DFT results

crystal	symmetry	case	functional	result
Sc7CoCl12	R-3	neutral Co-on-Cl antisite (site 1 of 2), 40-atom cell	HSE	theoretical widest gap near the Fermi level 0.446 eV; theoretical gap between filled and empty levels 0.446 eV; net spin moment of the cell 0.000 μB; largest spin moment on one atom 1.277 μB
AuGa3Ge2La3	P-62m, No. 189	-	HISS	theoretical band gap 0.00 eV
AlTa5W4	P4/mmm, No. 123	-	EAM (force field)	bulk modulus 202 GPa
Ba2CaF6	Immm, No. 71	(010) surface, t_film = 11.9 Å	HISS	theoretical smallest direct gap 5.845 eV
BiMg4Pd	C2/c, No. 15	(001) surface, t_film = 5.3 Å	r2SCAN+SOC	density of states within about 0.2 eV of the Fermi level 0.362 states/eV per atom
Nb5W4Al	P4/mmm	neutral Al-on-W antisite (14-fold site), 40-atom cell	r²SCAN	mean outward shift of the defect site's first shell of neighbours 0.014 Å; largest shift of a host atom 0.062 Å
Cu2Pt3	P-3m1, No. 164	-	GGA-PBEsol	formation energy -0.10 eV per atom
Pd2Se3	R-3c, No. 167	(0001) surface, t_film = 10.9 Å	GGA-PBEsol	theoretical band gap 0.00 eV
InIr2Ti	I4/mmm, No. 139	-	HSE	bulk modulus 237 GPa
AlO3Sc perovskite	Pnma, No. 62	substitutional hafnium on the aluminum site, 1 of 8 replaced	r²SCAN	theoretical widest gap near the Fermi level 4.419 eV; theoretical gap between filled and empty levels 0.400 eV
Ag4Al3	Fmmm, No. 69	-	GGA-PBEsol	lattice constant a 4.769 Å; lattice constant b 4.781 Å; lattice constant c 19.78 Å; density 7.548 g/cm³; mean distance to the nearest neighbour 2.711 Å; mean distance from Ag to its 10 nearest neighbours 2.794 Å
Mn2TiS4	Cm	(010) surface, 6.4 Å film	HSE	largest spin moment on one atom 4.114 μB
MgTe	Pmmn	(010) surface, 7.0 Å film	LDA	ionization energy 5.76 eV
BaBi2Pd4	P4_2/mnm, No. 136	-	rMS-RPBEl	density of states within about 0.4 eV of the Fermi level 0.559 states/eV per atom
LuSn2Zn	-	(100)-oriented film, around 8 angstroms thick, outermost lutetium swapped out for scandium	LDA	density of states within about 0.2 eV of the Fermi level 0.683 states/eV per atom
Ag2Ca4Sr	P2_1/m, No. 11	-	r2SCAN+D4	density of states within about 0.4 eV of the Fermi level 0.810 states/eV per atom